DFT results

Sc-substituted Pbca Hf₀.₅Zr₀.₅O₂ (antipolar orthorhombic), Sc/(all cations) = 12.5%, compensating O vacancy site fraction = 3.12%, coherent with the (111) plane of the polar phase at -2% biaxial strain, in its own most stable orientation, one SQS supercell (Hf₁₄Zr₁₄Sc₄O₆₂) by r2SCAN+rVV10 (remark: not checked against measurements; the polar phase is strongly distorted) => relative energy (polar Pca2_1 film = 0) -1.0 meV per formula unit
P21/c HfO₂ with 6.25% of the cations replaced by Lu, charge-balanced by O vacancies at 1.56% site concentration, coherent with the (111) plane of the polar phase at 0% biaxial strain, in its own most stable orientation, one SQS supercell (Hf₃₀Lu₂O₆₃) by r2SCAN (remark: not checked against measurements; the monoclinic phase is strongly distorted) => relative energy (polar Pca2_1 film = 0) 29.0 meV per formula unit
t-HfO₂:Ba (P42/nmc) with 6.25% Ba on the cation sublattice and 3.12% charge-compensating V_O on the O sublattice, coherent with the (111) plane of the polar phase at +2% biaxial strain, in its own most stable orientation, one SQS supercell (Hf₃₀Ba₂O₆₂) by PBEsol (remark: the same calculation in r2SCAN+rVV10 missed its lab check; the tetragonal cell is distorted, and is tetragonal only on average) => relative energy (polar Pca2_1 film = 0) 7.9 meV per formula unit
polar orthorhombic (Pca21) Hf0.5Zr0.5O2 with Mg on 6.25% of the cation sites and compensating vacancies on 3.12% of the O sites, clamped to the polar phase's (111) plane at +2% biaxial strain, in its own lowest orientation, one quasi-random Hf15Zr15Mg2O62 cell by LDA (remark: not checked against measurements) => relative energy (polar Pca2_1 film = 0) -1.5 meV per formula unit